According to r²SCAN ΔSCF on r²SCAN+rVV10 geometries, a surface Zr atom (bonded to 6 O, and to O of the adsorbate; 1.1 Å below the adsorbate-free surface's top heavy atom) beside intact adsorbed N2O on clean m-ZrO2(-111) (areal coverage of 0.75 per square nanometer) (remark: its lab check passed, but had no case like this; its calibration, in a metal, may not carry over; less sure for a transition metal in a compound) has a Zr 3d5/2 binding energy (referenced to the vacuum level of the adsorbate-free surface, calibrated to one measured line) of 186.95 eV.